HSE06 on r2SCAN geometries predicts that an O atom (bonded to 1 In and 2 Ga; 3.90 Å from the defect) at an O vacancy with two H 4.0 and 5.8 Å away (charge +2; as one H on metal and a hydroxyl; the missing O was bonded to 3 Ga; the metals nearest to the vacant site are Ga at 2.1 Å, Ga at 2.2 Å, Ga at 2.6 Å, Ga at 2.8 Å and Ga at 3.0 Å) in indium gallium oxide (amorphous, 1 In per 5 Ga) (remark: such values missed their lab check; a learned potential made the glass; includes a lasting rearrangement of the glass) has a quadrupole coupling C_Q of ¹⁷O of 6.55 MHz.

rev-vdW-DF2 on r2SCAN+rVV10 geometries gives the reaction Mg-O + HF → Mg-F + H-O of one molecule with one Mg-O bond in MgAl2O4 glass (one scissile bond of 2.01 Å picked for a low-energy TS, attacked Mg centre bearing 5 O, departing O bearing 2 Al and 1 Mg at 98° and 151° to the scissile bond) (remark: the same calculation in r2SCAN+rVV10 missed its lab check on reaction energies; a learned potential made the glass; other bonds change too; the search is unsure in glasses with a metal; the attacked bond doesn't fully break) a reaction energy (from the free gas and the empty glass, negative if favourable) of -0.89 eV.

PBEsol ΔSCF on r2SCAN+rVV10 geometries gives an O atom (bonded to C and Al, and to Ga of the surface) of intact adsorbed AlMe2(OiPr) on clean (10-10)-oriented GaN surface (1.01 nm⁻² coverage) (remark: not checked against measurements; at best metastable, as a reacted form is lower) a core-level O 1s binding-energy shift (relative to O bonded to C and Al in gaseous AlMe2(OiPr)) of -0.09 eV.

HISS predicts that a near-interface interstitial O atom in the Al2O3-on-GaN(0001) stack (5.9 Å into the GaN from interface 1, the Ga face, (0001), of GaN against Al2O3, bonded to 4 Ga at charge +2, bonded to 3 Ga + 1 N at charge 0) (remark: one site in one model; includes a wider rearrangement of the stack; the defect moves or rebonds away from this site; the same calculation in HSE06 missed its lab check) has a transition level above valence band of GaN (+2/+1) of 1.89 eV and a transition level above valence band of GaN (+1/0) of 1.93 eV.

HSE06 on r2SCAN geometries gives an In atom (bonded to 5 O; 3.90 Å from the defect) at an O vacancy with one H 2.9 Å away (charge -1; as H on metal; the missing O was bonded to 3 In and 1 Zn; the metals nearest to the vacant site are In at 1.9 Å, In at 2.1 Å, Zn at 2.2 Å, In at 2.2 Å and In at 3.6 Å) in amorphous In-Ga-Zn oxide (In:Ga:Zn = 4:1:1) (remark: such values missed their lab check, which had only other elements; a learned potential made the glass; it may ionize in a larger cell; metals trap two of the electrons, and in HSE06 such forms are almost never as stable as charge +1) a quadrupole coupling C_Q of ¹¹⁵In of -232 MHz.

HSE06 gives Cl_O-V_O in cubic Cu2O (cuprous oxide) (#224) (most favourable atomic arrangement for each defect charge) (remark: the supercell may bias an open shell's anisotropy; not checked against measurements) a lowest principal value of the elastic dipole (positive if it expands the crystal) (charge 0) of -8.7 eV, a middle principal value of the elastic dipole (positive if it expands the crystal) (charge 0) of -8.4 eV and a highest principal value of the elastic dipole (positive if it expands the crystal) (charge 0) of 1.4 eV.

r2SCAN+rVV10 predicts that one Sr atom on free-standing monolayer InSe with one Se vacancy in the upper face (where it lands from below) has a Hirshfeld moment of Sr of 0.00 μB and a net spin moment of 0.0 μB.

HSE06 ΔSCF predicts that a Ge atom (bonded to 3 Si at 2.40 to 2.54 Å; 2.1 Å from the defect's centre; 2.1 Å into the Si0.5Ge0.5 from the interface) at a Si vacancy (charge 0; 0.7 Å into the Si0.5Ge0.5 from the interface) in a stack of commensurately grown Si0.5Ge0.5 on the (001) surface of silicon (remark: atoms' shifts narrowly missed their lab check; one small model of the interface) has a core-level Ge 2p binding-energy shift (relative to the mean line inside the Si0.5Ge0.5 without the defect) of -0.10 eV.

r²SCAN predicts that a freestanding nanowire (growth direction [2-1-10], diameter 0.95 nm) of hexagonal Al3Ir (#194) (20 atoms per unit cell, composition Al15Ir5, T = 300 K, transport along the wire axis) (remark: not checked against measurements; another spin state competes) has a ballistic conductance (Fermi level shifted by -0.2 eV) of 3.46 G₀, a ballistic conductance (Fermi level shifted by -0.1 eV) of 3.94 G₀, a ballistic conductance (Fermi level shifted by +0.1 eV) of 3.76 G₀ and a ballistic conductance (Fermi level shifted by +0.2 eV) of 3.21 G₀.

HSE06 predicts that an added N atom (bonded to 1 O at 1.47 Å and 3 In at 2.17 to 2.19 Å; 7.0 Å into the amorphous In3GaZn2O8 from the interface) at an O vacancy with added N (charge +1; 7.0 Å into the amorphous In3GaZn2O8 from the interface) in a stack of amorphous Al2O3 on an amorphous In3GaZn2O8 substrate (remark: one small model of the interface; includes a wider rearrangement of the stack) has an intrinsic-atomic-orbital (IAO) charge of N (ground state) of -0.56 e.

r2SCAN on HSE06 geometries predicts that Ga_Al-Y_Al in alpha-alumina (charge +1, spin 1/2, about C1 symmetry, nucleus: Al with 6 O at 1.84 to 1.98 Å, 1.87 Å from the atom with the most spin) has a quadrupole coupling eQVzz/h of ²⁷Al of -2.43 MHz and a net spin on the atom (in its Voronoi cell) of -0.007 electrons.

PBEsol gives Cu at the Ir(111)/α-Al2O3(0001) coincidence interface with Al-terminated α-Al2O3 (1 solute per 0.77 nm², 3:1 surface unit cell match, twist angle 30°, Al2O3 strain -1.1% and -1.1%) (remark: the same calculation in r2SCAN missed its lab check; an idealized interface, with no sites tried inside the Al2O3; the cell's two interfaces act on each other across the thin layer) a Rice-Wang change in the work of separation per solute atom (negative if embrittling) (solute on the Ir fracture surface) of -0.03 eV.

r2SCAN on r2SCAN+rVV10 geometries predicts that an O atom (bonded to C, and to Si of the surface; accepting an H bond from O) of intact adsorbed acetone on a-Si2N2O carrying 1.7 NH2, 3.4 OH and 3.4 NH groups per square nanometre (0.85 nm⁻² coverage) (remark: one small patch, and a learned potential made the glass; the surface is metastable, as it has a lower form) has a Bader charge of O (ground state) of -1.37 e, a Bader charge of O (with the core hole, counting its charge) of -0.79 e and an adsorbate's gain of Bader electrons with the core hole (which overstates the charge transfer) of 0.26.

HSE06 ΔSCF on r2SCAN+rVV10 geometries predicts that a Sb atom (in C6H18BiClSbSi2; bonded to 2 Si and Bi) of the adsorbed product of the step O-BiCl2* + Sb(SiMe3)3 → O-BiCl(Sb(SiMe3)2)* + SiMe3Cl (earlier: BiCl3 binds at O-H and loses Cl as HCl) on (101) surface of α-cristobalite SiO2 with a single-silanol density of 4.9 nm⁻² (0.61 nm⁻² coverage) (remark: its lab check passed, but had no case like this; its calibration, in a metal, may not carry over; the product may have lower forms; less sure, as electrons probably drifted into a level that the hole pulls down) has a core-level Sb 3d5/2 binding energy (from the vacuum level of the adsorbate-free surface, calibrated to one measured line) of 533.21 eV.

rev-vdW-DF2 with spin-orbit coupling predicts that a SnSe2-supported SnSSe layer (S-Sn-Se bottom to top) in AbC AbC registry (stacking sequence read from the bottom up, capital letters denote anions, lattice-matched by strain) (remark: not checked against measurements) has a valence band maximum relative to the vacuum above (at Γ) of -5.822 eV, a share of the valence band maximum on layer 1 from the bottom of 99 %, a share of the valence band maximum on layer 2 from the bottom of 1 %, a conduction band minimum relative to the vacuum above (at M) of -5.388 eV, a share of the conduction band minimum on layer 1 from the bottom of 32 % and a share of the conduction band minimum on layer 2 from the bottom of 68 %.

DD-r2SCAN predicts that Na_Mg-Na_Mg in MgO (magnesium oxide) (most favourable atomic arrangement for each defect charge) (remark: the pair may not be bound; not checked against measurements) has a relaxation volume (charge -2, Fermi level at the valence band top) of 12.2 Å³, a relaxation volume (charge -2, Fermi level at the conduction band bottom) of -8.6 Å³, a slope of the formation energy with tensile biaxial strain in the (001) plane (charge -2, Fermi level at the valence band top, minimum over orientations) of -197 meV/%, a slope of the formation energy with tensile biaxial strain in the (001) plane (charge -2, Fermi level at the valence band top, maximum over orientations) of -190 meV/%, a slope of the formation energy with tensile strain under uniaxial stress along [110] (charge -2, Fermi level at the valence band top, minimum over orientations) of -103 meV/% and a slope of the formation energy with tensile strain under uniaxial stress along [110] (charge -2, Fermi level at the valence band top, maximum over orientations) of -82 meV/%.

HSE06 gives monoclinic (P21/c) ZrO2 with Ge on 6.25% of the cation sites and Sn on 6.25% of the cation sites (stress-free, one quasi-random Zr28Ge2Sn2O64 cell) (remark: not checked against measurements) a mean optical permittivity of 4.46.

PBEsol predicts that w-ZnO:Cd with Cd at 25% of cation sites ((0001) film, 0% epitaxial strain, one Zn36Cd12O48 SQS supercell, single-domain state) (remark: not checked against measurements; the gap is narrow, which makes responses unsure) has an elastic constant C11 of 180 GPa, an elastic constant C12 of 116 GPa, an elastic constant C13 of 105 GPa, an elastic constant C33 of 182 GPa and an elastic constant C44 of 30 GPa.

r²SCAN predicts that V_O-mediated F_O diffusion in rhombohedral perovskite lanthanum aluminate (path: the lowest for long-range travel, charge +3) (remark: the pair may not be bound; an unconfirmed saddle; not checked against measurements) has a migration barrier of 0.72 eV.

rev-vdW-DF2 predicts that Mo(N(CH3)2)4 adsorbed on Si-terminated tetragonal MoSi2(112) precovered with 4.8 I per nm² (in-plane cell area 1.65 nm²) (remark: this method missed its lab check on clean surfaces; includes a transfer of charge that depends on the cell, and is probably overstated) has an adsorption energy (negative if bound) of -1.59 eV.

harmonic transition-state theory on RPBE//rev-vdW-DF2 predicts that the decomposition of adsorbed Mo(acac)3 to adsorbed Mo(acac)2 and adsorbed acetylacetonate on the molybdenum (110) surface precovered with 11.4 silicon atoms per square nanometer (1.75 nm² cell, acac: acetylacetonate) (remark: the barrier may be far too high, as the path may not begin at the reactant's lowest pose; the path may rise further; only an estimate, as no saddle converged; may be too fast, as any rise to the separated fragments isn't counted) has a log10 of the reaction probability per collision from the gas (300 °C) of -25.4.

HSE06 ΔSCF on r2SCAN+rVV10 geometries gives a Cl atom (bonded to Mo; Cl-Mo 2.29 Å) of intact adsorbed MoOCl4 on bare, unpassivated (-111) surface of the monoclinic polymorph of ZrO2 (0.75 nm⁻² coverage) (remark: not checked against measurements; partly dissociated, with a bond stretched by over 18%; less sure, as electrons probably drifted into a level that the hole pulls down) a core-level Cl 2p3/2 binding-energy shift (relative to Cl bonded to Mo in gaseous MoOCl4) of -2.14 eV.

HSE06 gives O-site N with added H close to the a-Al2O3/a-InGaZnO4 interface (in the amorphous InGaZnO4, 6.6 Å away from interface 2) (remark: one site in one model) a net spin moment (charge state +1) of 1 μB and a largest Hirshfeld spin of one atom, on N (charge state +1) of 0.75 μB.

CCSD(T)//ωB97X-D3(BJ) (ωB97X-V for some structures) gives the gas-phase addition reaction of WOF4 with HF giving W(OH)F5 (remark: not checked against measurements; its basis overbinds saddles with such heavy atoms, so the barrier is probably too low) an activation enthalpy at 298 K (from separated reactants, singlet path) of 74.2 kJ/mol.